Computed values

We ran DFT (r2SCAN) on KThP3O10 (space group P212121) (remark: without LO-TO splitting) and found that its highest phonon wavenumber at q = 0 (without LO–TO splitting) is 1262 1/cm.